| compound | theory | result |
|---|---|---|
| rhombohedral Sr₃P₂O₈(0001) with an orthorhombic Cu₃Sn(100) overlayer | r2SCAN+rVV10 | shortest distance across 2.57 Å; interface dipole 1.89 eV |
| C2/m Hf2Te(001) on C2/m NbAs2(001) | r2SCAN+rVV10 | shortest distance across 2.67 Å; contact potential -0.53 eV |